Computed values

| crystal | symmetry | system | functional | remark | result | measured |
|---|---|---|---|---|---|---|
| InAlCO | P3m1, trigonal | +2.4% biaxial strain in the (0001) plane, other dimensions held | PBE+D3 | doubtful: the average over energy may be far from the value at the Fermi level itself, and can even change the other way | density of states within about 0.2 eV of the Fermi energy 0.142 states/eV per atom | - |
| TiMoN2 | P-6m2, hexagonal | at 6 GPa | r2SCAN | - | density of states within about 0.2 eV of the Fermi energy 0.278 states/eV per atom; average v_F 2.222 10⁵ m/s | - |
| Zn3P2 | Pn-3m, cubic | on the lattice of Zn3As2 | PBEsol | doubtful | density of states within about 0.2 eV of the Fermi energy 0.157 states/eV per atom | - |
| TiMoS3Se | P3m1, trigonal | - | LDA | doubtful | density of states within about 0.2 eV of the Fermi energy 0.278 states/eV per atom | - |
| MnVP2 | P-3m1 | on the lattice of MnVAs2 | PBEsol | - | density of states within about 0.2 eV of the Fermi energy 0.796 states/eV per atom; average v_F 2.763 10⁵ m/s; electron spin polarization in an energy window around E_F -15.34 %; largest local spin magnetic moment μ_spin 2.629 μB | - |
| WP | P-6m2, hexagonal | at 10 GPa | AM05 | - | density of states within about 0.2 eV of the Fermi energy 0.344 states/eV per atom; average v_F 7.391 10⁵ m/s | - |
| VMoS2Se2 | P3m1, trigonal | - | PBE | - | density of states within about 0.2 eV of the Fermi energy 0.294 states/eV per atom; electron spin polarization in an energy window around E_F -37.75 %; largest local spin magnetic moment μ_spin 0.697 μB | - |
| Pb2GeSn | R3m, rhombohedral | - | r2SCAN | - | density of states within about 0.2 eV of the Fermi energy 0.206 states/eV per atom; average v_F 7.054 10⁵ m/s | - |
| Sn3Al | P4/mmm, tetragonal | - | PBEsol | - | density of states within about 0.2 eV of the Fermi energy 0.495 states/eV per atom | - |
| rock-salt ZrN | - | - | PBE | - | density of states within about 0.2 eV of the Fermi energy 0.342 states/eV per atom; average v_F 9.955 10⁵ m/s | - |
| ScMnC2 | R-3m, rhombohedral | - | PBEsol | - | density of states within about 0.2 eV of the Fermi energy 0.494 states/eV per atom; average v_F 3.643 10⁵ m/s; electron spin polarization in an energy window around E_F 31.17 %; largest local spin magnetic moment μ_spin 1.966 μB | - |
| MoOS | P4/nmm | - | PBE+D3(BJ) | - | density of states within about 0.2 eV of the Fermi energy 0.573 states/eV per atom; shear modulus (VRH average) 25.20 GPa; Young's modulus (Voigt–Reuss–Hill average) 68.79 GPa; elastic stiffness constant C11 229.4 GPa; elastic stiffness constant C12 161.2 GPa; elastic stiffness constant C13 25.63 GPa | - |
| Zr3SiO4 | Imm2 | - | r2SCAN | - | density of states within about 0.2 eV of the Fermi energy 0.338 states/eV per atom | - |
| Re2S3Se | - | ultrathin sheet | rSCAN | - | density of states within about 0.2 eV of the Fermi energy 0.284 states/eV per atom | - |
| Ge3Sn | C2/m, monoclinic | - | LDA | - | density of states within about 0.2 eV of the Fermi energy 0.083 states/eV per atom | - |
| Mo | Im-3m | - | PBEsol | - | density of states within about 0.2 eV of the Fermi energy 0.624 states/eV per atom; average v_F 7.880 10⁵ m/s; shear modulus (VRH average) 125.6 GPa; Young's modulus (Voigt–Reuss–Hill average) 327.4 GPa; elastic stiffness constant C11 487.2 GPa; elastic stiffness constant C12 171.9 GPa | shear modulus 126 GPa (polycrystal, 293 K), Young's modulus 331 GPa (wire), C11 460 GPa (bcc), C12 176 GPa (single crystal, 293 K, ultrasonic) |